Computed values

Q: What does r²SCAN+rVV10 give for amorphous Si78Al22 oxynitride with 64% N (remark: a learned potential made the glass; this method failed its lab check; its conductivities tend to be low)?
A: The Allen-Feldman thermal conductivity (600 K) is 1.59 W/(m K).

Q: What does r²SCAN+rVV10 give for melt-quenched amorphous Hf$_{0.83}$Al$_{0.17}$O$_{1.775}$N$_{0.093}$ (remark: a learned potential made the glass; this method failed its lab check; its conductivities tend to be low)?
A: The Allen-Feldman thermal conductivity at 300 K is 0.847 W/(m K) and the thermal diffusivity at 300 K is 0.331 mm²/s.

Q: What does r²SCAN+rVV10 give for melt-quenched amorphous Si$_{0.63}$Ca$_{0.37}$O$_{0.815}$N$_{0.543}$ (remark: a learned potential made the glass)?
A: The electronic dielectric constant is 3.17 and the static dielectric constant is 9.31.

Task: estimate the r²SCAN+rVV10 result for melt-quenched amorphous As$_{36}$Se$_{64}$ (remark: a learned potential made the glass).
Answer: harmonic heat capacity (500 K) 0.316 J/(g K) and harmonic heat capacity (600 K) 0.318 J/(g K)